compound, symmetry, system, theory, result, measured
AlAs₃GaIn, Pm, -, r2SCAN, unit cell dimension a 7.132 Å; unit-cell edge length b 4.111 Å; lattice parameter c 10.06 Å, -
skutterudite CoSb₃, -, "Ru substitutional on Co (Ru_Co), 12.5% Ru-doped", r2SCAN, "unit cell dimension a 9.089 Å; doped-site bond distance d_avg, averaged over the 6 nearest neighbours 2.589 Å; per-atom volume change ΔV/V_0 1.233 %", -
CN₃Nb₂Ta₂, P3m1, -, PBE, unit cell dimension a 3.004 Å; lattice parameter c 11.09 Å, -
CdMgTe₃Zn, P6₃mc, -, PBEsol, unit cell dimension a 4.465 Å; lattice parameter c 22.12 Å, -
AlGaInSb₃, Imm2, -, PBEsol, unit cell dimension a 4.424 Å; unit-cell edge length b 4.431 Å; lattice parameter c 18.82 Å; density 5.191 g/cm3; mean NN distance 2.691 Å; mean nearest-neighbour (NN) distance of antimony for a coordination number of 4 2.714 Å, -
MoS₂Se₂W, P3m1, "As substitutional on Se (As_Se) (site 1 of 4), 1/16 substitution", PBE+D3(BJ), "unit cell dimension a 3.218 Å; lattice parameter c 24.68 Å; doped-site bond distance d_avg, averaged over the 3 nearest neighbours 2.548 Å; per-atom volume change ΔV/V_0 -0.474 %", -
MoO₆W, P4mm, "Nb substitutional on Mo (Nb_Mo), 1/4 substitution", PBE, "unit cell dimension a 5.342 Å; lattice parameter c 4.081 Å; doped-site bond distance d_avg, averaged over the 5 nearest neighbours 1.936 Å; per-atom volume change ΔV/V_0 1.037 %", -
BiGeSbSe₄, -, "Mg substitutional on Sb (Mg_Sb) in a sheet, 1/4 substitution", PBEsol, "unit cell dimension a 3.955 Å; geometric thickness (center to center of the outermost atoms) 10.43 Å; doped-site bond distance d_avg, averaged over the 6 nearest neighbours 2.775 Å; change in the in-plane area per atom -1.729 %", -
HfO₄Ti, P2₁, -, PBEsol, unit cell dimension a 4.837 Å; unit-cell edge length b 4.934 Å; lattice parameter c 5.085 Å; density 7.947 g/cm3; mean NN distance 1.959 Å; conventional-cell β 90.08 deg, HfO4Ti (Pbcn): density 7.21 g/cm³
B1 BaTe, -, -, PBEsol, unit cell dimension a 6.954 Å; density 5.233 g/cm3; mean NN distance 3.477 Å; mean nearest-neighbour (NN) distance of tellurium for a coordination number of 6 3.477 Å, "a = 7 Å (cF8), density 5.13 g/cm³ (298 K)"
Ge6Si, P-1, "Bi substituting for Ge (site 1 of 6), 1 in 24", PBE, "unit cell dimension a 4.100 Å; unit-cell edge length b 9.123 Å; lattice parameter c 10.01 Å; doped-site bond distance d_avg, averaged over the 4 nearest neighbours 2.737 Å; per-atom volume change ΔV/V_0 3.888 %", -
AlGaIn₂O₆, P6̄m2, "Ge substitutional on Ga (Ge_Ga), 1/4 substitution", PBEsol, "unit cell dimension a 3.308 Å; lattice parameter c 11.97 Å; doped-site bond distance d_avg, averaged over the 5 nearest neighbours 1.878 Å; per-atom volume change ΔV/V_0 0.798 %", -
PtCu4Al2, R3m, -, PBEsol, unit cell dimension a 2.698 Å; lattice parameter c 43.52 Å, -
ZrWS2, Pmm2, "Se substituting for S (next to 4 W and 2 Zr), 25% Se", PBE, "unit cell dimension a 3.342 Å; unit-cell edge length b 3.438 Å; lattice parameter c 5.793 Å; doped-site bond distance d_avg, averaged over the 6 nearest neighbours 2.606 Å; per-atom volume change ΔV/V_0 3.623 %", -
NbSe₃TeW, P3m1, "P substitutional on Se (P_Se) (site 3 of 3), 1/12 substitution", PBE+D3(BJ), "unit cell dimension a 3.391 Å; lattice parameter c 12.80 Å; doped-site bond distance d_avg, averaged over the 3 nearest neighbours 2.435 Å; per-atom volume change ΔV/V_0 -1.474 %", -
Al₂C₄Ta₃Ti₃, P3m1, "Nb substitutional on Ti (Nb_Ti) (site 3 of 3), 1/12 substitution", r2SCAN, "unit cell dimension a 3.106 Å; lattice parameter c 18.74 Å; doped-site bond distance d_avg, averaged over the 3 nearest neighbours 2.140 Å; per-atom volume change ΔV/V_0 0.238 %", -
GeO₈Si₃, Cmmm, -, PBEsol, unit cell dimension a 5.991 Å; unit-cell edge length b 6.037 Å; lattice parameter c 5.468 Å, -
chalcopyrite CuGaS₂, I4̄2d, -, PBEsol, unit cell dimension a 5.282 Å; lattice parameter c 10.48 Å, "a = 5.35, c = 10.46 Å (chalcopyrite, 298 K)"
Cd₃MnS₄, I4̄2m, "In substitutional on Cd (In_Cd) (site 2 of 2), 1/12 substitution", PBE, "unit cell dimension a 5.860 Å; lattice parameter c 11.62 Å; doped-site bond distance d_avg, averaged over the 4 nearest neighbours 2.617 Å; per-atom volume change ΔV/V_0 0.714 %", -
Fe2SeTe, P-6m2, "As substituting for Se, 1 in 8", PBE, "unit cell dimension a 3.993 Å; lattice parameter c 5.050 Å; doped-site bond distance d_avg, averaged over the 6 nearest neighbours 2.591 Å; per-atom volume change ΔV/V_0 -0.414 %", -
TiSn2NbS8, P3m1, "As substituting for S (site 2 of 8), 12.5% As", PBE+D3(BJ), "unit cell dimension a 3.522 Å; lattice parameter c 22.57 Å; doped-site bond distance d_avg, averaged over the 3 nearest neighbours 2.632 Å; per-atom volume change ΔV/V_0 -0.748 %", -
FeCoB, Ima2, -, PBEsol, unit cell dimension a 4.148 Å; unit-cell edge length b 4.976 Å; lattice parameter c 4.968 Å; density 8.136 g/cm3; mean NN distance 2.104 Å; minimum nearest-neighbour distance 2.074 Å, -
NiO, R3̄m, "N substitutional on O (N_O), 1/14 substitution", PBEsol, "unit cell dimension a 2.916 Å; lattice parameter c 7.075 Å; doped-site bond distance d_avg, averaged over the 6 nearest neighbours 1.951 Å; per-atom volume change ΔV/V_0 -0.677 %", -
PtS₂, -, two-dimensional crystal, PBE, unit cell dimension a 3.571 Å; geometric thickness (center to center of the outermost atoms) 2.456 Å, -
NbS₆Sn₂, P3̄m1, -, r2SCAN+D3(BJ), unit cell dimension a 3.568 Å; lattice parameter c 17.70 Å, -
H₅K₃Zn, I4/mcm, "Ba substitutional on K (Ba_K) (10-fold site), 1/12 substitution", PBEsol, "unit cell dimension a 7.273 Å; lattice parameter c 11.20 Å; doped-site bond distance d_avg, averaged over the 10 nearest neighbours 2.890 Å; per-atom volume change ΔV/V_0 -0.177 %", -
Cs₃CuO, P6₃/mmc, "F substitutional on O (F_O), 1/6 substitution", PBEsol, "unit cell dimension a 7.811 Å; lattice parameter c 6.921 Å; doped-site bond distance d_avg, averaged over the 6 nearest neighbours 2.885 Å; per-atom volume change ΔV/V_0 0.421 %", -
alpha-BeCl₂, -, "Te substitutional on Cl (Te_Cl), 12.5% Te-doped", r2SCAN+D3(BJ), "unit cell dimension a 5.287 Å; unit-cell edge length b 10.31 Å; lattice parameter c 5.281 Å; doped-site bond distance d_avg, averaged over the 2 nearest neighbours 2.423 Å; per-atom volume change ΔV/V_0 10.68 %", -
AlGa₂In₂P₅, Imm2, -, PBEsol, unit cell dimension a 3.963 Å; unit-cell edge length b 3.968 Å; lattice parameter c 28.16 Å; density 4.133 g/cm3; mean NN distance 2.404 Å; minimum nearest-neighbour distance 2.373 Å, -
spinel MgGa2O4, Fd-3m, -, PBEsol, unit cell dimension a 8.363 Å, "a = 8.279 Å (spinel, polycrystal, slowly cooled)"
Ga₂InN₃, P6₃mc, "Fe substitutional on Ga (Fe_Ga) (site 1 of 2), 1/12 substitution", PBE, "unit cell dimension a 3.340 Å; lattice parameter c 16.39 Å; doped-site bond distance d_avg, averaged over the 4 nearest neighbours 2.016 Å; per-atom volume change ΔV/V_0 0.102 %", -
Ge₂Sn, P3̄m1, -, PBEsol, unit cell dimension a 4.223 Å; lattice parameter c 10.36 Å, -